When the rhombohedral HgIn4P4S(11-20) surface in R3m (6.2 Å film) is calculated with DFT-LDA (remark: doubtful: it includes the strain energy of another functional's geometry), the surface energy per unit area is 0.79 J m-2.
When the (100) surface of TiSi in Cmmm (16.2 Å film) is calculated with HSEsol (remark: doubtful: it includes the strain energy of another functional's geometry), the surface energy per unit area is 1.88 J m-2.